P on Si's site near the interface of SiO2 on Si0.75Ge0.25(001) strained to Si, distance to interface 1 = 1.1 Å, in a-SiO2, O coordination number 4 by HSE06 (remark: one site in one model; a metastable level; this method missed its lab check; includes rebonding) => defect level above the Si0.75Ge0.25 VBM for a change of charge from 0 to -1 with atoms frozen in the initial-state geometry 0.47 eV, lattice relaxation energy following the vertical 0 → -1 transition 0.37 eV, ΔQ between the relaxed geometries of charge states 0 and -1 3.1 amu^½ Å